{"formula": "beta-Ga2O3", "sg": "C2/m", "case": "Li on Ga's site next to interstitial H, charge -1, on the Ga site with 4 O at 1.84 to 1.87 Å, atom: Li with 4 O at 1.82 to 2.05 Å, part of the defect", "xc": "PBEsol ΔSCF on r2SCAN geometries", "remark": "such values missed their lab check, which had only other elements", "Li 1s core-level binding energy shift relative to substitutional Li on the Ga site in charge state -2 [eV]": -0.08}